DFT results

- trigonal Ga₅AlAsSb₅ in P3m1, neutral Ga monovacancy (V_Ga) (site 2 of 5), 36-atom cell, from the pure elements: GGA-PBEsol (remark: doubtful) formation energy 1.8 eV
- tetragonal Cu₄MnTe₄ in I-42m: TM theoretical band gap Eg 0.0 eV
- tetragonal Mg₃ZnIn₂ in P4/mmm: r²SCAN theoretical band gap Eg 0.0 eV
- orthorhombic RuRhAl₁₂ in Amm2, neutral interstitial B atom (Bᵢ), 28-atom cell, from the pure elements: MACE-MPA-0 (machine-learned potential) formation energy 1.0 eV